DFT results

Ra2CeNbO6 (C2/m) was studied in r2SCAN+U, where its site moments (Ce) equals 0.93 μB.